First-principles data

* the gas-phase ion-pair formation e⁻ + GeMe(NMe2) → GeMe⁻ + NMe2⁺ (rearranged) + e⁻: B2GP-PLYP-D3(BJ)//ωB97X-D3(BJ) (remark: not checked against measurements) reaction threshold energy from thermochemistry at 0 K 8.34 eV
* clean monoclinic HfO2(-111) surface, C atom (in C6H4N3; bonded to H and 2 C; one of 4 alike) of reacted benzotriazole (split into C6H4N3 (on Hf) and H (on O)), surface coverage 0.76 nm⁻²: HSE06 ΔSCF on r²SCAN+rVV10 geometries (remark: not checked against measurements; other products may be lower) core-level C 1s binding-energy shift (relative to C bonded to H and 2 C in gaseous benzotriazole, a mean over 4 such atoms) -0.84 eV
* a single Mo adatom on graphene, unreacted with the surface: rev-vdW-DF2 (remark: the same calculation in r2SCAN+rVV10 missed its lab check) adatom binding energy E_b, free-atom reference (positive = bound) 0.48 eV
* NbAs (I41md, No. 109), unsupported 2.95-nm-thick nanosheet with (001) faces, made, 20-atomic-layer slab, asymmetrically terminated, topmost layer Nb: PBEsol on rescaled r²SCAN geometries g(E_F), electronic density of states per atom at the Fermi level 0.308 states/(eV atom)
* TaB2 (P6/mmm, No. 191), Sn-for-B substitution: PBEsol on r²SCAN geometries (remark: not checked against measurements) heat of solution of tin (references: bulk Sn and bulk B) 9.24 eV
* bare Mo(110), band of the antisymmetric stretch of H bonded to Mo and Si (mixed with the symmetric stretch of H bonded to Mo and Si; 4 modes per cell) at the reacting site after the step Si2H6 → SiH3* + SiH3*, 1.1 nm² cell: rev-vdW-DF2 (remark: such values missed their lab check in r2SCAN+rVV10; the product may have lower forms) intensity-weighted mean harmonic frequency 999 1/cm
* β-Si3N4(0001) with 6.0 NH2 and 6.0 NH per nm², etch step (*N)2(*NH)SiF + HF(g) + NH3(g) → (*N)(*NH)SiF2 + *NH + NH3(g) (HF breaking the Si-N back bond (to *N), with NH3 as the proton's relay), 1.50 nm² cell: r²SCAN+rVV10 (remark: this method missed its lab check on barriers; a higher saddle may lie on the way; the saddle covers only a later part of the step) energy barrier from the adsorbed state 1.25 eV, E_TS − E_separated reactants 0.00 eV
* amorphous Ga-Zn-O with Ga:Zn = 1:5, O atom (bonded to 4 Zn; 4.00 Å from the defect) at interstitial H (charge +1; as a hydroxyl; nearest metals Zn at 2.4 Å, Ga at 2.5 Å, Zn at 2.6 Å, Zn at 2.6 Å and Zn at 2.8 Å): DFT-r2SCAN (remark: such values missed their lab check; a learned potential made the glass; includes a lasting rearrangement of the glass) C_Q(¹⁷O) -1.81 MHz, quadrupolar asymmetry 0.53